DFT results

Within HSE06, a H interstitial (H_{i}) in Ca6HfO8 [Fm-3m] is found to have a (+/-) transition level above the valence band of 4.27 eV and a (+/-) transition level below the conduction band of 1.58 eV. S on Ge's site next to interstitial F in diamond-cubic Ge [Fd-3m] was studied in HSE06, where its (+/-) transition level above the valence band equals 0.74 eV and its (+/-) transition level below the conduction band equals 0.01 eV. A Mg-on-Al substitution (Mg_{Al}) in Al2Sn(BO3)2F2 [I41/amd] was studied in r²SCAN with HSE06 band edges (remark: further charges may be stable), where its (0/-) acceptor level above the valence band equals 1.65 eV and its (0/-) acceptor level below the conduction band equals 3.68 eV. Within HSE06, a Ni-on-Zn substitution (Ni_{Zn}) in Zn2TeSe [I-42d] is found to have a (0/-) acceptor level above the valence band of 1.38 eV and a (0/-) acceptor level below the conduction band of 0.90 eV. Within HSE06, a Cr interstitial (Cr_{i}) in zinc-blende CdS [F-43m] (remark: further charges may be stable) is found to have a (3+/2+) triple donor level above the valence band of 0.01 eV, a (3+/2+) triple donor level below the conduction band of 2.10 eV, a (2+/+) double donor level above the valence band of 1.10 eV and a (2+/+) double donor level below the conduction band of 1.01 eV. An O-on-N substitution (O_{N}) in rock-salt YN [Fm-3m] was studied in HSE06 (remark: further charges may be stable), where its (+/0) donor level above the valence band equals 1.10 eV and its (+/0) donor level below the conduction band equals 0.00 eV. A Sn interstitial (Sn_{i}) in gamma-Sn3N4 was studied in DD-RSH-CAM (remark: further charges may be stable), where its (4+/3+) transition level above the valence band equals 1.54 eV, its (4+/3+) transition level below the conduction band equals 0.12 eV, its (3+/2+) triple donor level above the valence band equals 1.59 eV, its (3+/2+) triple donor level below the conduction band equals 0.07 eV, its (2+/+) double donor level above the valence band equals 1.63 eV and its (2+/+) double donor level below the conduction band equals 0.03 eV. Within r²SCAN+rVV10 with HSE06 band edges, an In-on-Sb antisite (In_{Sb}) in InSb (remark: further charges may be stable) is found to have a (0/-) acceptor level above the valence band of 0.07 eV and a (0/-) acceptor level below the conduction band of 0.30 eV. Within DD-RSH-CAM, the Te vacancy (V_{Te}) in Cd4Te3Se [R3m] (Wyckoff position 3a (0, 0, 0.94)) is found to have a (2+/0) transition level above the valence band of 0.97 eV and a (2+/0) transition level below the conduction band of 0.60 eV. A H interstitial (H_{i}) in Zn8TeSe7 [F-43m] was studied in r²SCAN with HSE06 band edges, where its (+/-) transition level above the valence band equals 1.34 eV and its (+/-) transition level below the conduction band equals 0.78 eV. A Sb-on-Se substitution (Sb_{Se}) in GaSe [C2/m] (4i Wyckoff site with reduced coordinates (0.34, 0, 0.32)) was studied in HSE06, where its (+/0) donor level above the valence band equals 0.10 eV, its (+/0) donor level below the conduction band equals 2.05 eV, its (0/-) acceptor level above the valence band equals 0.56 eV and its (0/-) acceptor level below the conduction band equals 1.60 eV. The Ag vacancy (V_{Ag}) in Ag2ZnSnS4 [I-4] (multiplicity 2, Wyckoff letter c, fractional position 0, 0.5, 0.25) was studied in DD-RSH-CAM (remark: further charges may be stable), where its (+/-) transition level above the valence band equals 0.40 eV and its (+/-) transition level below the conduction band equals 1.73 eV. A Hf interstitial (Hf_{i}) in alpha-NaFeO2-type SrHfN2 was studied in DD-RSH-CAM (remark: further charges may be stable), where its (+/0) donor level above the valence band equals 1.27 eV and its (+/0) donor level below the conduction band equals 0.00 eV. A Ni-on-Ge substitution (Ni_{Ge}) in chalcopyrite CdGeAs2 [I-42d] was studied in r²SCAN+rVV10 with HSE06 band edges, where its (0/-) acceptor level above the valence band equals 0.30 eV and its (0/-) acceptor level below the conduction band equals 0.22 eV. An Al-on-Mg substitution (Al_{Mg}) in CaMg2Bi2 [P-3m1] was studied in HSE06 (remark: further charges may be stable), where its (+/-) transition level above the valence band equals 0.90 eV and its (+/-) transition level below the conduction band equals 0.22 eV. Within DD-RSH-CAM, a Si-on-Mg antisite (Si_{Mg}) in high-pressure clinoenstatite (MgSiO3) [C2/c] (site multiplicity 4, Wyckoff letter e, coordinates 0 0.1 0.25) (remark: further charges may be stable) is found to have a (2+/0) transition level above the valence band of 6.25 eV and a (2+/0) transition level below the conduction band of 2.74 eV.